Computed values

HSE12s predicts that Ba2PdCu3Ga4 (space group P-4m2) has a density of states within about 0.2 eV of the Fermi level of 0.428 states/eV per atom.
r2SCAN+rVV10 predicts that PdO2F5 (space group P1) (at 1.5 gigapascals) has a density of states within about 0.2 eV of the Fermi level of 0.680 states/eV per atom.
MACE-MPA-0 (machine-learned potential) gives Fe5PtPdNi (space group Imma) a bulk modulus of 164 GPa.
DFT-LDA gives Cr3Sn (space group Pm-3n) a density of states within about 0.2 eV of the Fermi level of 0.954 states/eV per atom.
r2SCAN meta-GGA gives WRu5Al4 (space group P4/mmm) a density of 9.732 g/cm³, a mean distance to the nearest neighbour of 2.585 Å, a lattice constant a of 3.002 Å, a lattice constant c of 15.10 Å and a mean distance from the Ru site to its first shell of neighbours of 2.767 Å.
DFT (PBEsol) gives Th4N2Bi2SO (space group C222) an onset of strong absorption (10 per μm) of 0.745 eV, a reflectance at 589 nm of 43.01 %, a refractive index at 589 nm of 4.219, an extinction coefficient at 589 nm of 1.541, a refractive index at 193 nm of 1.477 and an extinction coefficient at 193 nm of 1.768.
MACE-MPA-0 (machine-learned potential) predicts that LiAgC2 (space group P-6m2) has an energy of formation of 0.30 eV per atom.
PET-OMat-S (machine-learned potential) gives Ti2Fe2Rh2InAl (space group P-4m2) (remark: without LO-TO splitting) a top optical phonon of 355 cm⁻¹.
PET-OMat-S (machine-learned potential) predicts that Pd2SnSb (space group Amm2) has an energy of formation of -0.41 eV per atom.
r2SCAN meta-GGA gives Ag2MnSeO6 (space group R3) (up-up-down spin configuration) a largest spin moment on one atom of 2.756 μB and an energy relative to the parallel start of 0.662 meV per Mn atom.
WC gives rock-salt HfN (space group Fm-3m) (+2.4% uniaxial strain along [111]) a density of states within about 0.2 eV of the Fermi level of 0.304 states/eV per atom, a mean Fermi velocity of 10.57 10⁵ m/s, an energy relative to the unstrained cell of 6.455 meV/atom and a uniaxial stress, positive in tension of 7.644 GPa.
HSE06+BSE gives Sr2HfPtO6 (space group Fm-3m) (at 2.5 gigapascals) a median energy of the optical transitions of 7.310 eV.
AM05 gives Ni3Cd (space group I4/mmm) (spins ferromagnetic) a density of states within about 0.4 eV of the Fermi level of 1.410 states/eV per atom, a spin polarisation near the Fermi level of -31.17 % and a largest spin moment on one atom of 0.306 μB.
PET-OMat-S (machine-learned potential) predicts that NbRuCoPt (space group Pmmm) (+3% biaxial strain in the (001) plane, other dimensions held) has an energy relative to the unstrained cell of 39.55 meV/atom and a mean in-plane stress, positive in tension of 13.72 GPa.
DFT-LDA predicts that WCoSi (space group F-43m) has a volume of 13.6 Å³ per atom.
r2SCAN meta-GGA gives MnPdCo3Ni3 (space group Amm2) a net moment of 1.44 μB per atom.
AM05 predicts that Ba3ZnS4 (space group R-3c) has a hole mass (harmonic mean over directions) of 0.638 m_e.
HSE06+D3 gives SbN9 (space group R-3) (at 1 gigapascals) a volume of 14.1 Å³ per atom.
HSE06 hybrid DFT predicts that Sr2Ti3O8 (space group C2/m) has a calculated smallest direct gap of 4.693 eV.
HSE06 hybrid DFT predicts that Ru4Rh2NiAl7 (space group C2/m) has a volume of 12.9 Å³ per atom.
HSE06 hybrid DFT gives ScMnPd6 (space group P4/mmm) a calculated band gap of 0.00 eV.
r2SCAN meta-GGA predicts that Ag2ZnAl2S5 (space group Cm) has a mean electron mass of 0.23 electron masses.
r2SCAN meta-GGA gives NpCuNO (space group P4/nmm) a net moment of 0.75 μB per atom.
HSE06 hybrid DFT predicts that AlGa4NSb4 (space group R3m) has a calculated band gap of 0.00 eV.